DFT results

According to PBEsol ΔSCF on r²SCAN+rVV10 geometries, a surface Ru atom (bonded to 6 Al and 4 Ru, and to Si and Cl of the adsorbate; 0.2 Å above the adsorbate-free surface's top heavy atom; one of 2 alike) beside reacted SiMe2Cl2 (split into C2H6Si (on Ru) and 2 × Cl (on Al and Ru)) on clean RuAl(110) surface (adsorbed at an areal density of 1.00/nm²) (remark: its lab check passed, but had no case like this; other products may be lower) has a core-level Ru 3d5/2 binding-energy shift (relative to the substrate's own line) of 0.27 eV.
At the PBEsol ΔSCF on r²SCAN+rVV10 geometries level, a Ru atom (in HO4Ru; bonded to 4 O) of reacted RuO4 (turned into HO4Ru (with H from the slab, on Ru)) on Ru(0001), with a full layer of H in fcc hollows (coverage 0.99 per nm²) (remark: not checked against measurements; other products may be lower; less sure for a transition metal in a compound) shows a core-level Ru 3d5/2 binding-energy shift (relative to Ru bonded to 4 O in gaseous RuO4, after adding the adsorbate-free surface's work function) of -7.37 eV.